When the elementary step H2O* → OH* + H* on EtCp-covered Ru(10-15) (1.8 EtCp nm⁻²) (cell cross-section 1.69 nm^2) is calculated with optB88-vdW//rev-vdW-DF2 (remark: the same calculation in rev-vdW-DF2 missed its lab check on clean surfaces' barriers; the clean surface's cell may differ in width), the ΔEa,app (covered − clean), with gas-phase reference states is 0.15 eV.